First-principles data

CS2 (carbon disulfide) (space group P42/mnm) / DD-r2SCANH / computed bandgap energy 5.78 eV